DFT results

Task: estimate the RPBE on r2SCAN geometries result for a primary Hf recoil in HfO2 (monoclinic P2_1/c baddeleyite structure with a < b < c and β = 99°, CN = 7 (O), 192-atom cell, 0 K, knock-on direction [-1 -0.09 0.02], 47° off aiming at a bonded neighbour, line of flight 0.8 Å from the O atom 3.5 Å in front, one MD trajectory after a 51.4 eV recoil) (remark: not checked against measurements).
Answer: maximum potential energy along the trajectory relative to the perfect crystal 32.83 eV

Q: What does PBEsol on r2SCAN geometries give for a primary W recoil in WS2 (2H structure, 6-fold S coordination, 150 atoms per simulation cell, 0 K, r2SCAN+rVV10 lattice, initial velocity ≈3° from [-1010] and 38° from one of the atom's outgoing bond vectors, along a line missing the S 1.9 Å ahead by 1.5 Å, single 32.6 eV recoil event) (remark: not checked against measurements; may be off, as a trajectory didn't conserve energy well)?
A: The maximum potential energy along the trajectory relative to the perfect crystal is 25.41 eV.

Task: estimate the HSE06 on r2SCAN geometries result for a primary Al recoil in AlAs [F-43m, no. 216] (E_PKA = 24.8 eV, single run, coordination 4 As, 144-atom box, 0 K, recoil angle ≈3° to [111] and 3° to a PKA-to-neighbor bond vector, impact parameter b = 0.1 Å for As 2.5 Å ahead) (remark: not checked against measurements).
Answer: maximum potential energy along the trajectory relative to the perfect crystal 20.29 eV

Q: What does r2SCAN molecular dynamics give for a primary Al recoil in AlF3 (α-AlF3, 6 F neighbours, 176-atom supercell at 0 K, PKA direction [1 -0.81 -0.19 0.09], 38° from the closest bond direction, impact parameter 1.0 Å with the F atom 3.4 Å ahead, single trajectory at E_PKA = 42.8 eV)?
A: The excess potential energy over the defect-free crystal at t = 404.63 fs is 13.17 eV.